TPSSh run on CaPtAs2O8 [#12] finished: theoretical band gap = 2.64 eV
GGA-PBEsol run on Sr4CuAu [P4/mmm] (remark: doubtful) finished: out-of-plane (c-axis) ρλ product = 17.05 10⁻¹⁶ Ω m²
SevenNet-l3i5 (machine-learned potential) run on Cu3O [#162], at 6 GPa (remark: doubtful: it relaxed to a cell whose proportions differ from the given one's by over 8%) finished: lowest Γ-point phonon frequency excluding acoustic modes (imaginary reported as negative) = 107.4 cm^-1
LDA run on PbSe2 [Pa-3], -1.2% biaxial strain in the (111) plane (remark: without LO-TO splitting) finished: highest phonon wavenumber at q = 0 (without LO–TO splitting) = 261 cm^-1
HSE06 run on Ni6Zn2N [#225] (remark: without LO-TO splitting) finished: highest phonon wavenumber at q = 0 (without LO–TO splitting) = 605 cm^-1
r²SCAN run on MgTi4AlC2 [#187] finished: theoretical band gap = 0.00 eV
optPBE-vdW run on ordered CsBeBr1.5Cl1.5 [#1] finished: formation energy per atom = -1.83 eV atom⁻¹
r²SCAN run on MgCu2SnSSe3 [#8] finished: ρ_calc = 4.842 g/cm³, mean NN distance = 2.383 Å, a-axis lattice constant = 8.094 Å, lattice constant b = 8.106 Å, c = 6.928 Å, cell angle beta (conventional cell) = 125.6 °
r²SCAN+D3(BJ) run on PS2 [#12] (remark: without LO-TO splitting) finished: highest phonon wavenumber at q = 0 (without LO–TO splitting) = 528 cm^-1
r²SCAN+SOC run on Sn2PbSi [#187], on the lattice of Sn2GeSi finished: electronic density of states near the Fermi level (within about 0.2 eV) = 0.178 states/eV per atom
r²SCAN+SOC run on 3R delafossite YCuO2, +1% biaxial strain in the (11-20) plane finished: theoretical lowest direct bandgap = 2.923 eV
PBEsol+DMFT run on TiO2 [Fd-3m] finished: theoretical band gap = 4.97 eV [lab value: TiO2 (phase not stated): band gap = 3.0 eV (bulk)]
LDA run on PtTiNb2S8 [#156], +2.4% biaxial strain in the (0001) plane finished: electronic density of states near the Fermi level (within about 0.4 eV) = 0.433 states/eV per atom, strain-induced change in total energy = 11.99 meV/atom, average in-plane stress (tensile positive) = 4.478 GPa
r²SCAN run on NbIrCo2 [#123], +0.8% biaxial strain in the (110) plane finished: a-axis lattice constant = 3.734 Å, c = 3.726 Å, ρ_calc = 12.88 g/cm³, mean NN distance = 2.624 Å, shortest bond length from Ir to its first coordination sphere = 2.624 Å, distance from iridium to the furthest atom in its first coordination sphere = 2.657 Å
r²SCAN+rVV10 run on SnSi5P6 [#8] finished: average nearest-neighbor distance around Sn (CN = 3) = 2.498 Å, average nearest-neighbor distance around Si (CN = 3) = 2.270 Å
HSE06 run on Cs2RbIrCl6 [#225] finished: theoretical lowest direct bandgap = 3.626 eV
OFR2 run on Ba2ScSnO6 [Fm-3m] finished: formation energy per atom = -2.67 eV atom⁻¹
mTASK run on YBiO4 [#13] finished: conduction-band effective mass = 0.49 m0
rev-vdW-DF2 run on Ru2PtGa4 [#139] finished: electronic density of states near the Fermi level (within about 0.2 eV) = 0.455 states/eV per atom
GGA-PBEsol run on ilmenite-type ZnSnO3 [#148] finished: static dielectric constant ε_0 = 14.9
HSE06 run on Rb2KNbO4 [I-42m] finished: Debye characteristic temperature from elastic data = 202.4 K
HSE06 run on ordered In0.5Ga0.5P0.5Sb0.5 [#156], -1% biaxial strain in the (0001) plane finished: theoretical band gap = 0.00 eV
GGA-PBEsol run on rhombohedral KNbO3 [#160], +2.4% biaxial strain in the (11-20) plane finished: strain-induced change in total energy = 10.11 meV/atom, average in-plane stress (tensile positive) = 5.250 GPa
OFR2 run on Ti2HfC [#194], on the lattice of Ti2AlC finished: electronic density of states near the Fermi level (within about 0.2 eV) = 0.590 states/eV per atom
LDA run on CoMn3Ni4 [P4/mmm], +0.8% uniaxial strain along [110] (remark: not the ground state) finished: net magnetization = 0.86 μB/atom
r²SCAN run on Au2HPS4 [P1] finished: m_h* (harmonic average over directions) = 1.315 m0, G_VRH = 4.76 GPa, Hill Young's modulus E_H = 11.48 GPa, ν_VRH = 0.207, polycrystalline longitudinal sound velocity = 1.640 km s⁻¹
GGA-PBEsol run on Ba2GeO4 [Pnma] finished: V/N = 16.6 Å3/atom
HSE06 run on CaTiCu2 [#123] (remark: doubtful: it includes the strain energy of another functional's geometry) finished: formation energy per atom = 0.04 eV atom⁻¹
TASK run on InGaAlN3 [#186] finished: theoretical band gap = 1.91 eV
r²SCAN run on NiPtPd8Bi2 [#12], at 6 GPa finished: electronic density of states near the Fermi level (within about 0.4 eV) = 0.782 states/eV per atom
HSE06 run on Nb4Li3 [#191] finished: V/N = 16.7 Å3/atom
MS-B86bl run on Mo6B3C [#38] finished: theoretical band gap = 0.00 eV